Simulation summary

With r2SCAN, we obtain for TiPtIn2 [Cmcm] a shear modulus of 28.5 GPa, a Young's modulus of 78.0 GPa, a Poisson ratio of 0.37, a density of 9.95 g/cm³, a hydrostatic bulk modulus of 90.1 GPa and a universal anisotropy index of 3.6.

With r2SCAN, we obtain for Lu3Ni6Si2 [Im-3m] a shear modulus of 83.1 GPa, a Young's modulus of 208 GPa, a Poisson ratio of 0.25, a density of 9.78 g/cm³, a hydrostatic bulk modulus of 140 GPa and a universal anisotropy index of 0.25.

Calculations on Zr5Al [Cmmm] with r2SCAN yield a shear modulus of 37.2 GPa, a Young's modulus of 99.1 GPa, a Poisson ratio of 0.33, a density of 6.12 g/cm³, a hydrostatic bulk modulus of 97.6 GPa and a universal anisotropy index of 0.78.

With r2SCAN+U, we obtain for NdVO3 [P-1] a shear modulus of 85.9 GPa, a Young's modulus of 223 GPa, a Poisson ratio of 0.30, a density of 6.79 g/cm³, a hydrostatic bulk modulus of 185 GPa and a universal anisotropy index of 0.24. As measured, NdVO3 (perovskite, Pnma) has a density of 6.868 g/cm³ (from unit-cell volume).

Calculations on CaCu6O8 [Fm-3m] with r2SCAN yield a shear modulus of 45.4 GPa, a Young's modulus of 123 GPa, a Poisson ratio of 0.35, a density of 4.75 g/cm³, a hydrostatic bulk modulus of 141 GPa and a universal anisotropy index of 0.06.

Calculations on C28H34CdN6O10 [P-1] with r2SCAN+rVV10 yield a shear modulus of 6.9 GPa, a Young's modulus of 18.4 GPa, a Poisson ratio of 0.34, a density of 1.69 g/cm³, a hydrostatic bulk modulus of 17.7 GPa and a universal anisotropy index of 3.5.

With r2SCAN, we obtain for BaY2In3 [P4/mmm] a shear modulus of 23.1 GPa, a Young's modulus of 59.2 GPa, a Poisson ratio of 0.28, a density of 6.08 g/cm³, a hydrostatic bulk modulus of 45.7 GPa and a universal anisotropy index of 2.5.

Calculations on Ni2ZrTe3 [P21/m] with r2SCAN+rVV10 yield a shear modulus of 16.2 GPa, a Young's modulus of 41.6 GPa, a Poisson ratio of 0.29, a density of 6.83 g/cm³, a hydrostatic bulk modulus of 27.2 GPa and a universal anisotropy index of 2.3.